First-principles data

Within PBE, the (001) surface of FeTi2S4 (space group C2/m) (5.0 Å film) (remark: doubtful) is found to have a density of electronic states g(E) within roughly 0.2 eV on either side of the Fermi level of 0.750 states/eV per atom.

Within PBE, a (111) film of Ag3In (about 10 Å thick, with Bi for the outermost In) (remark: doubtful) is found to have a density of electronic states g(E) within roughly 0.2 eV on either side of the Fermi level of 0.313 states/eV per atom.

Within PBE, As-site Ge (Ge_{As}) in CuAu-I ordered InGaAs2 (25% Ge doping) (remark: doubtful) is found to have a unit-cell edge length c of 6.172 Å.

Within PBEsol, Ga-site Li (Li_{Ga}) in intermetallic AuGaAl (space group I-4m2) (biaxial ε_∥ = +4.5% on (001), doping level 1/8) is found to have a lattice parameter a of 4.450 Å, a unit-cell edge length c of 5.675 Å, a mean dopant-site bond length (CN = 10) of 2.869 Å and a change in average atomic volume of -0.249 %.

Within HSE06, a (001) slab of NaCl-type gallium nitride (8.5 Å slab) is found to have a VBM depth below vacuum of 5.28 eV. In experiments on GaN (P63mc), the ionisation energy is 7.5 eV (p-type; sum of electron affinity and band gap).

Within PBE+D3(BJ), S-site P (P_{S}) (site 2 of 2) in TiSnS2Se2 (space group P3m1) (25% P doping) is found to have a lattice parameter a of 3.566 Å, a unit-cell edge length c of 11.69 Å, a mean dopant-site bond length (CN = 3) of 2.655 Å and a change in average atomic volume of -2.389 %.

The (110) surface of zinc-blende CdSe (space group F-43m) (10.8 Å film) was studied in LDA, where its γ_surf equals 0.48 J/m^2.

A (010) slab of In2GaPSb2 (space group Imm2) (6.7 Å slab) was studied in SCAN (remark: doubtful: it includes the strain energy of another functional's geometry), where its γ_surf equals 0.57 J/m^2.